Simulation summary

Q: What does SevenNet-0 (machine-learned potential) give for IrPt3Ni4Si8 (space group Pm) ([100] axis strained uniaxially by +1.6%)?
A: The strain-induced change in total energy is 0.979 meV per atom and the σ (uniaxial, tension positive) is 1.391 GPa.

Q: What does PET-OMat-S (machine-learned potential) give for PbSrTi2O6 (space group P4mm) (uniaxially strained by +3% along [110], zero transverse strain)?
A: The strain-induced change in total energy is 9.447 meV per atom and the σ (uniaxial, tension positive) is 7.677 GPa.

Q: What does r2SCAN give for Ga3V3N8 (space group P-6) (+1.6% uniaxial strain along [11-20], other dimensions held)?
A: The strain-induced change in total energy is 2.333 meV per atom and the σ (uniaxial, tension positive) is 3.617 GPa.

Q: What does PBE give for ordered Cd0.25Zn0.75Te (space group Amm2) ([001] axis strained uniaxially by +2.4%)?
A: The strain-induced change in total energy is 1.921 meV per atom and the σ (uniaxial, tension positive) is 0.879 GPa.

Q: What does LDA give for Y2InN3 (space group P-3m1) (uniaxially strained by +2% along [0001], zero transverse strain)?
A: The strain-induced change in total energy is 5.380 meV per atom and the σ (uniaxial, tension positive) is 6.610 GPa.

Q: What does PET-OMAD-S+D3(BJ) (machine-learned potential) give for In2Ga5P7 (space group R3m) (+3% uniaxial strain along [1-100])?
A: The strain-induced change in total energy is 6.242 meV per atom and the σ (uniaxial, tension positive) is 3.163 GPa.

Q: What does PBEsol give for Hg3Zn3S5Se (space group P3m1) (ε_biax = -2% in the (0001) plane)?
A: The strain-induced change in total energy is 6.199 meV per atom and the average in-plane stress (tensile positive) is -2.146 GPa.

Q: What does PET-OMat-S (machine-learned potential) give for TaNbWC3 (space group P3m1) (ε_biax = -1.5% in the (0001) plane)?
A: The strain-induced change in total energy is 7.818 meV per atom and the average in-plane stress (tensile positive) is -7.702 GPa.